Calculations on the gas-phase dissociative ionization e⁻ + RhCp(C2H4)(CO) → Rh(C2H4)(CO) + Cp⁺ + 2 e⁻ with ωB97M-V//ωB97X-D3(BJ) (remark: not checked against measurements) yield a 0 K thermochemical threshold energy of 11.83 eV.
Calculations on the gas-phase dissociative electron attachment e⁻ + Cu(dmap) → Cu + dmap⁻ (dmap: 1-dimethylamino-2-propoxo) with B2GP-PLYP-D3(BJ)//ωB97X-D3(BJ) (remark: not checked against measurements) yield a 0 K thermochemical threshold energy of 1.37 eV.
Calculations on the gas-phase ion-pair formation e⁻ + CuCl(PMe3) → Cu(PMe3)⁺ + Cl⁻ + e⁻ with B2GP-PLYP-D3(BJ)//ωB97X-D3(BJ) (remark: not checked against measurements) yield a 0 K thermochemical threshold energy of 6.77 eV.
With ωB97M-V//ωB97X-D3(BJ), we obtain for the gas-phase ion-pair formation e⁻ + WCp(CO)2(NO) → WCp(CO)(NO)⁻ + CO⁺ + e⁻ (remark: not checked against measurements) a 0 K thermochemical threshold energy of 15.10 eV.
Calculations on the gas-phase EI fragmentation pathway InF2Br + e⁻ → InFBr + F⁺ + 2e⁻ with r2SCAN-D4//ωB97X-D3(BJ) (remark: not checked against measurements) yield a 0 K thermochemical threshold energy of 21.87 eV.
Calculations on the gas-phase dissociative electron attachment e⁻ + RuCp → Ru + Cp⁻ with ωB97M-V//ωB97X-D3(BJ) (remark: not checked against measurements; an atom's spin-orbit lowering may be too small) yield a 0 K thermochemical threshold energy of 1.54 eV.
With CCSD(T)//ωB97X-D3(BJ), we obtain for the gas-phase dissociative electron attachment e⁻ + SiCpF2 → SiF2 + Cp⁻ (remark: not checked against measurements) a 0 K thermochemical threshold energy of -0.79 eV.
Calculations on the gas-phase EI fragmentation pathway SeHCl + e⁻ → SeCl + H⁺ + 2e⁻ with CCSD(T)//ωB97X-D3(BJ) (remark: not checked against measurements) yield a 0 K thermochemical threshold energy of 16.62 eV.
Calculations on the gas-phase dissociative electron attachment e⁻ + SiCl2(SMe2) → SiCl(SMe2)⁻ + Cl with PBE0-D3(BJ)//ωB97X-D3(BJ) (remark: not checked against measurements; a ground state's spin is unsure) yield a 0 K thermochemical threshold energy of 3.58 eV.
With CCSD(T)//ωB97X-D3(BJ), we obtain for the gas-phase electron-impact dissociative ionization e + GaF(OH)2 → Ga(OH)2⁺ + F + 2e (remark: not checked against measurements) a 0 K thermochemical threshold energy of 13.22 eV.
With ωB97M-V//ωB97X-D3(BJ), we obtain for the gas-phase dissociative electron attachment e⁻ + PH2(OtBu) → PH2 + OtBu⁻ (remark: not checked against measurements) a 0 K thermochemical threshold energy of 1.61 eV.
Calculations on the reaction La(NH2)(g) + e⁻ → La(g) + NH2⁺(g) + 2e⁻ with CCSD(T)//ωB97X-D3(BJ) (remark: not checked against measurements; spin-contaminated; an atom's spin-orbit lowering may be too small) yield a 0 K thermochemical threshold energy of 15.21 eV.
Calculations on the gas-phase ion-pair formation e⁻ + nBuNH2 → nPr⁻ + CH2NH2⁺ + e⁻ (parent molecule: butylamine) with r2SCAN-D4//ωB97X-D3(BJ) (remark: not checked against measurements) yield a 0 K thermochemical threshold energy of 9.72 eV.
With PBE0-D3(BJ)//ωB97X-D3(BJ), we obtain for the gas-phase ion-pair formation e⁻ + Et2S → CH3CH2SCH2CH2⁺ (rearranged) + H⁻ + e⁻ (parent molecule: diethyl sulfide) (remark: not checked against measurements) a 0 K thermochemical threshold energy of 9.59 eV.
Calculations on the gas-phase dissociative ionization e⁻ + Rh(hfac)(CO)2 → Rh(hfac)(CO) + CO⁺ + 2 e⁻ (hfac: hexafluoroacetylacetonato) with ωB97M-V//ωB97X-D3(BJ) (remark: not checked against measurements) yield a 0 K thermochemical threshold energy of 16.25 eV.
Calculations on the gas-phase DEA reaction BCl(NH2) + e⁻ → B(NH2) + Cl⁻ with r2SCAN-D4//ωB97X-D3(BJ) (remark: not checked against measurements) yield a 0 K thermochemical threshold energy of 0.58 eV.